Computed values

SnTe5, freestanding sheet / r²SCAN / work function 5.01 eV
Hf3NbTi4Si8 [Pmm2, #25] / GGA-PBE / density of states within about 0.4 eV of the Fermi level 0.570 states/eV per atom
TaCu [R-3m, #166] / GGA-PBEsol / volume 15.1 Å³/atom
(110)-oriented L10 NiFe surface, 8.9 Å slab / DFT-LDA / net magnetic moment 1.67 μB/atom